{"compound": "Y5Ge3/Ge(111) interface", "method": "r²SCAN with HSE06 band edges", "Schottky barrier height for electrons [eV]": 0.524, "Schottky barrier height for holes [eV]": 0.128}
{"compound": "Fm-3m HfN(100) on R-3m CuAlO2(01-12)", "method": "r²SCAN+rVV10", "minimum distance across the interface d_min [Å]": 2.10, "interfacial dipole [eV]": -1.11}